Ca3Ti2O7 (Ruddlesden-Popper), stress-free, space group Cmc21, the ideal Ruddlesden-Popper cell's axes a ≤ b, single domain at 0 K and fixed strain; DFT-LDA (remark: the same calculation in r2SCAN+rVV10 missed its lab check; the cell is polar, so this may be a frozen ferroelectric's response); εs along a 75.5; static dielectric constant along b 75.5; static εr along c 24.6
β-silicon nitride, P-for-Si substitution next to O in an interstitial position, q = -1, point group Cs; RPBE at r2SCAN's lattice; d(O–P) at the defect 1.506 Å
free-standing (111) slab of polar orthorhombic (Pca21) HfO2 with 3 cation layers, spontaneous polarization along c, positive termination gains 1 F⁻ and negative termination has 1 O swapped for F, both per 45 Å²; HSE06 on r2SCAN+rVV10 geometries (remark: this method missed its lab check; the k-mesh can miss a band edge); ionisation energy from the bulk band edge (polarisation's positive face) 8.68 eV; ionization energy (IE) from the bulk VBM at the face with negative polarization charge 8.08 eV
wurtzite gallium nitride in P63mc, hexagonal, O-for-N substitution next to a Ga vacancy, charge -1, spin 1/2, about C1 symmetry, nucleus: Ga with 4 N at 1.92 to 1.96 Å, 1.92 Å from the atom with the most spin; DD-PBE0 on HSE06 geometries (remark: the isotropic part lacks core polarization); isotropic hyperfine parameter a(⁶⁹Ga) -96.0 MHz; axial hyperfine coupling constant b of ⁶⁹Ga (with A∥ = a + 2b) 0.85 MHz
interstitial O in amorphous InGaZnO4, at a site where it rests at charge 0 as a peroxide ion, with O bonded to Ga at 1.86 Å, Ga at 2.25 Å, and O bonded to Zn at 1.92 Å; HSE06 (relaxed in HSE06) (remark: a learned potential made the glass; not checked against measurements, and a related check on crystals missed; one site in one model; includes a lasting rearrangement of the glass); correlation energy U including structural relaxation -0.11 eV
atomic boron overlayer on the copper (111) surface, surface cell area 0.9 nm²; rev-vdW-DF2; average formation energy per adsorbate at a coverage of 1.1 nm⁻², relative to gas-phase BH3 and H2 0.87 eV; average formation energy per adsorbate at a coverage of 23.3 nm⁻², relative to gas-phase BH3 and H2 -0.78 eV
H-terminated Si0.5Ge0.5(100)-(2×1) with one H per dimer atom, etch step (*Ge)2(*SiH)GeH + OH(g) → (*Ge)2(*SiH)Ge• + H2O(g) (OH• taking H), 1.22 nm² surface cell; rev-vdW-DF2//r2SCAN+rVV10 (remark: not checked against measurements; one random arrangement of the alloy); ΣE(isolated products) − ΣE(isolated reactants) -2.30 eV; reaction energy from separated reactants to adsorbed products -2.53 eV; energy required to desorb the volatile reaction product 0.23 eV
amorphous SiO2 with 4.1 OH/nm², reaction O-H* + SiH3(NiPr2) → O-SiH2(NiPr2)* + H2 (SiH3(NiPr2) = (diisopropylamino)silane), 1.45 nm² supercell; rev-vdW-DF2//r2SCAN+rVV10 (remark: r2SCAN+rVV10 missed its lab check on barriers; one patch of a glass that a learned potential made; the slab has a lower form); apparent barrier (transition state vs. separated reactants) 0.45 eV
surface reaction CHCHO_ads → HCO_ads + CH_ads over Rh(211); RPBE//rev-vdW-DF2; activation energy (Ea) relative to the adsorbed reactant state 1.05 eV
one Co atom on free-standing graphene with a single C vacancy, at 2% biaxial tension, at the transition state for passing through; r2SCAN+rVV10; distance of the atom from the monolayer mid-plane 0.00 Å; Bader charge of Co 0.52 e; Co magnetic moment (Hirshfeld) 0.00 μB; total magnetization 0 μB; nearest-neighbor Co–C distance 1.68 Å; energy penalty for distorting the sheet 0.49 eV
amorphous In-Ga-Zn-O (In:Ga:Zn = 1:3:6), 11 O atoms (those within 4 Å of the defect) at an O vacancy (charge 0; the missing O was bonded to 1 In, 1 Ga and 2 Zn; nearest metals Ga at 1.7 Å, Zn at 1.7 Å, Zn at 1.9 Å, In at 2.8 Å and Ga at 3.5 Å); DFT (r2SCAN) (remark: not checked against measurements; a learned potential made the glass); mean O 1s ΔBE (initial state, same atoms, defective minus defect-free) 0.00 eV
clean Mo(110), reaction HfCpCl3 → C5H4Cl3Hf* + H* (by C-H scission; HfCpCl3 = trichloro(cyclopentadienyl)hafnium), supercell area 1.12 nm², p_gas = 10 Pa; transition-state theory on rev-vdW-DF2//r2SCAN+rVV10 (remark: this method missed its lab check on sticking probabilities; a lower path may exist; assumes that the H is carried off; other bonds change too; the adsorbed molecule has a nearly broken bond; with estimated vibrations); log10 of net reaction events per site per second at 150 °C, disregarding competing reactions 4.1; log10 of net reaction events per site per second at 250 °C, disregarding competing reactions 4.1; log10 of net reaction events per site per second at 350 °C, disregarding competing reactions 4.1; log10 of net reaction events per site per second at 450 °C, disregarding competing reactions 4.0
reaction AlH2(Me-amd)* → AlH(Me-amd)* + H* on Al-terminated RuAl(100), Me-amd: N,N'-dimethylacetamidinate; harmonic transition-state theory on rev-vdW-DF2 (remark: this method missed its lab check on barriers); log10 of the forward rate constant in s⁻¹ at 200 °C 1.9; log10 of the forward rate constant in s⁻¹ at 300 °C 3.9; log10 of the forward rate constant in s⁻¹ at 400 °C 5.3; lg(k_rev/s⁻¹) at 300 °C, site-normalised, unit coverages 8.6; log₁₀ of the surface reaction probability per collision from the gas phase at 300 °C 0.0
S-site-doped 2H-WS2 (P63/mmc) with an atomic ratio Cl/(S + Cl) of 1.56% (5.7×10²⁰ cm⁻³), layered bulk, neutral dopants in a periodic supercell, undoped r2SCAN+rVV10 lattice parameters, without SOC; r2SCAN on r2SCAN+rVV10 geometries (remark: not checked against measurements); doping-induced shift of the lowest sublevel of the split conduction band edge (majority spin) -0.148 eV; majority-spin spectral weight of the lowest CBM sublevel 27 %; shift of the second-lowest majority-spin component of the split CBM relative to the undoped CBM -0.057 eV; spectral weight of the second-lowest level into which the conduction band edge splits (majority spin) 58 %
T2-V5SiB2, r2SCAN-relaxed structure; DFT (r2SCAN); average carrier speed at the Fermi level 3.21 ×10⁵ m/s
aqueous reaction H3PO4 + [Si(O)(OH)2(OSiH3)]⁻ → [Si(O)(OH)2(OP(O)(OH)2)]⁻ + SiH3(OH), purely implicit solvation in pure water, undissociated molecules at 1 M; ωB97M-V/C-PCM//B3LYP-D4 (remark: checked against only a few measurements); reaction Gibbs energy ΔrG at 25 °C -83.0 kJ mol⁻¹
TiO2 in the rutile structure with Al on 2 of the Ti sites and 1 O site left vacant in 8 formula units, lowest arrangement found, (101) film at 0% biaxial strain, space group Cm, the ideal rutile cell's axes; DFT (PBEsol) (remark: not checked against measurements; undoped rutile TiO2 comes out much too soft; includes local shifts around the defects); avg. Ti polar shift ∥ a 0.043 Å; average b-axis polar displacement of titanium atoms 0.043 Å; average Ti polar off-centering along c 0.045 Å; ionic contribution to the polarization based on formal charges 13.7 μC cm⁻²
amorphous In-Ga-Zn-O (In:Ga:Zn = 3:1:1), O atom (neighbours In at 2.11 Å (which has 5 O), In at 2.14 Å (6 O), In at 2.18 Å (6 O), In at 2.31 Å (4 O); 2.59 Å from the defect) at an O vacancy (charge 0; the missing O was bonded to 4 In; nearest metals In at 1.9 Å, In at 2.0 Å, In at 2.6 Å, In at 2.6 Å and In at 3.6 Å); LAK with a full core hole on r2SCAN geometries (remark: such values missed their lab check; a learned potential made the glass); E_onset(with defect) − E_onset(without defect) for the same atom's O K-edge absorption -0.12 eV; O K-edge NEXAFS centroid shift referenced to the same atom without the defect 0.09 eV
splitting of AlH(N(CH3)2)* into AlH* and N(CH3)2* on the Al/Ni termination of NiAl(110); rev-vdW-DF2 (remark: this method puts whole depositions too far uphill); reaction energy with each species adsorbed separately 0.78 eV
shorted FeCAP made of (111)-oriented Pca21 Hf0.5Zr0.5O2 and Ru(0001) electrodes, 6 cation planes thick, ordered alloy, hcp Ru strained to fit the film, abrupt single-domain model, polarization counted from cubic fluorite, with W in place of all the outermost cations and 1 O added for each outermost cation at its top interface; RPBE on r2SCAN+rVV10 geometries (remark: not checked against measurements; such voltages were far off in lab checks, mostly with the wrong sign); internal bias voltage at zero displacement field (top minus bottom electron barrier height) -0.29 V
gas-phase AlH3(C2H4) fragmenting into AlH2(C2H4) and atomic hydrogen; ωB97M-V//ωB97X-D3(BJ) (remark: not checked against measurements); BDE(0 K) 2.86 eV
gaseous NiF2, 10 Pa in 100 Pa of N2; unimolecular rate theory on ωB97M-V//PBE0-D3(BJ) (remark: this method missed its lab check on main-group rates; the program warned about an electronic state); log10(k_max / s⁻¹) for total one-step unimolecular decomposition at 100 °C, with k_max an upper bound -55.8; log10(k_max / s⁻¹) for total one-step unimolecular decomposition at 200 °C, with k_max an upper bound -41.7; log10(k_max / s⁻¹) for total one-step unimolecular decomposition at 300 °C, with k_max an upper bound -32.6; log10(k_max / s⁻¹) for total one-step unimolecular decomposition at 400 °C, with k_max an upper bound -26.2
iridium in Fm-3m, cubic, substitutional Re on the Ir site at the 1/2⟨110⟩ 60° dislocation, 1/2⟨110⟩(111) slip system, dislocation line along ⟨110⟩, one defect every 8.1 Å along the dislocation; DFT (PBEsol); distance between Re and its closest neighboring atom in the bulk 2.68 Å; Lowdin charge of Re, bulk 0.19 e
wurtzite Al0.67Sc0.33N alloyed with Ga at 8.33% of the cation sites, (0001) film, biaxial strain ε = -1%, one Al28Sc16Ga4N48 quasirandom cell, lowest-lying unconstrained +P to −P path found, 48 f.u.; HSE06 on r2SCAN+rVV10 geometries (remark: not checked against measurements); energy barrier for polarization reversal 68.5 meV per formula unit
amorphous Si28B6P4O75 (BPSG, 3 B : 2 P : 14 Si), one CO molecule, at one cell's bottleneck, in a ring of 5 Si, 1 B, 1 P and 7 O atoms, centred 2.26 Å from the nearest atom of the undisturbed glass, closest contact C to B 2.58 Å; PBE0-D3(BJ) on r2SCAN+rVV10 geometries (remark: not checked against measurements; the glass is a bond-switching model); Ea for permeation (highest transition state on the easiest route through the glass vs. the free gas) 0.73 eV; diffusion activation energy ED (maximum along the most favourable pathway through the glass, measured from the most stable site) 0.98 eV
single H2O inserted into amorphous In-Ga-Zn oxide (3:1:2 cation ratio) as an intact molecule or an OH pair; HISS (remark: a learned potential made the glass; not checked against measurements, and a related check on crystals missed); standard deviation over sites beside voids of the energy as two hydroxyls less that as the whole molecule 0.55 eV
TiO2 in the rutile structure with Sc on 2 of the Ti sites and 1 O site left vacant in 8 formula units, lowest-energy configuration found, (001) film under +2% biaxial strain, space group Imm2, ideal rutile axes with a ≤ b; DFT (PBEsol) (remark: not checked against measurements; undoped rutile TiO2 comes out much too soft; includes local shifts around the defects); avg. Ti polar shift ∥ a 0.061 Å; average b-axis polar displacement of titanium atoms 0.061 Å; average Ti polar off-centering along c 0.000 Å; ionic contribution to the polarization based on formal charges 7.5 μC cm⁻²
zinc-blende InSb in F-43m, Y on In's site; DD-RSH-CAM (remark: this method missed its lab check); sole stable charge state 0.00 e
addition MoO2I2(g) + BH3(g) → MoH(O)(BH2O)I2(g); transition-state theory with Eckart tunneling on r2SCAN-D4//ωB97X-D3(BJ) (remark: not checked against measurements; in ωB97M-V at 300 °C it's limited by collisions, so only an upper bound; one step's saddle wasn't found in DFT; overstated, as the saddle lies below the reactants; may be far slower at low pressure); log₁₀[k∞(100 °C)/(cm³ molec⁻¹ s⁻¹)] -9.2; log₁₀[k∞(200 °C)/(cm³ molec⁻¹ s⁻¹)] -9.2; log₁₀[k∞(300 °C)/(cm³ molec⁻¹ s⁻¹)] -9.2; log₁₀[k∞(400 °C)/(cm³ molec⁻¹ s⁻¹)] -9.3
V_O near the Al2O3/Si(001) interface, in amorphous Al2O3, 4.3 Å from interface 1 (Al2O3 on the top Si(001) surface), site bonded to 3 Al; hybrid DFT (HSE06) (remark: one site in one model); net spin moment, q = 0 0.00 μB; shortest Al-Al distance across the vacancy in charge state 0 2.81 Å
aqueous Ge-O scission with H2O2 as the etching species (no O-O cleavage, GeF3-OGe(OH)3 cluster for GeO2), 3 additional explicit water molecules, 1 M etchant, associative mechanism; PBE0-D3(BJ)/SMD//B3LYP-D4 (remark: this method missed its lab check; no saddle was found, so a constrained structure stands in for it; in ωB97M-V/SMD it lies below a neighboring minimum, so is no barrier from that side); Gibbs free energy of the first transition state (Ge-O bond formation) relative to the separated reactants at 25 °C 21.0 kJ mol⁻¹
amorphous In-Ga-Zn-O (In:Ga:Zn = 5:1:3), O atom (neighbours In at 2.07 Å (which has 5 O), In at 2.12 Å (6 O), In at 2.23 Å (5 O), In at 2.28 Å (5 O); 2.43 Å from the defect) at an O vacancy (charge +2; the missing O was bonded to 3 In; nearest metals In at 2.1 Å, In at 2.4 Å, In at 2.5 Å, Ga at 3.1 Å and Zn at 3.5 Å), broadened by 1 eV, energy scale aligned to the experimental peak of ZnO; r2SCAN with half a core hole (remark: such values missed their lab check; a learned potential made the glass); O K-edge absorption onset at a cross section of 0.25 Mb 531.32 eV; center of mass of the O K-edge XAS spectrum between 528 and 548 eV 538.78 eV; photon energy of the 1st of 5 absorption maxima at the oxygen K edge 533.4 eV; O K-edge absorption peak energy (2nd of 5 peaks) 535.2 eV; O K-edge absorption peak energy (3rd of 5 peaks) 537.4 eV; O K-edge XAS peak position (4th of 5 peaks) 540.4 eV